Calculated properties

VS (Cmcm), (010) surface, ending in S over 2 V by r²SCAN → surface formation energy 1.2 J m-2
cobalt aluminum silicide (CoAl2Si2) (C2/m), (001) face, terminated by Si over Al by r²SCAN → surface formation energy 0.8 J m-2
Sr2PdAuIn4 (Amm2), (010) surface, ending in Sr2PdAuIn4 over Sr2PdAuIn4 by r²SCAN → surface formation energy 0.9 J m-2
CaMgAg intermetallic (Pnma), (001) face, terminated by Mg over Ag by r²SCAN → surface formation energy 0.9 J m-2
barium strontium nickel germanide (BaSrNi4Ge2) (P-6m2), (0001) face, terminated by a half layer of Ba over Ni by r²SCAN → surface formation energy 0.8 J m-2
La6PtSn2 intermetallic (P-62m), (10-10) face, terminated by La over Sn and La by r²SCAN → surface formation energy 0.8 J m-2
Sr2CaWO6 (P21/c), (10-1) surface, ending in O over O and O by r²SCAN → surface formation energy 1.2 J m-2
ordered ZnTe0.8Se0.2 (P3m1), (11-20) face, terminated by Zn5Te4Se over Zn5Te4Se by r²SCAN+rVV10 → surface formation energy 0.4 J m-2
Ni4N (Pm-3m), (110) surface, ending in half a plane of Ni over Ni2N by r²SCAN → surface formation energy 2.1 J m-2
La2TiO5 (Pnma), (210) surface, ending in O over 2 O by r²SCAN → surface formation energy 0.7 J m-2
copper titanium sulfide (Cu2TiS4) (Imma), (011) face, terminated by a half layer of CuTi2 over 3 S by r²SCAN → surface formation energy 0.5 J m-2
zirconium titanium selenide (Zr2TiSe6) (C2/m), (20-1) face, terminated by 3 Se over Zr2Ti by r²SCAN+rVV10 → surface formation energy 0.2 J m-2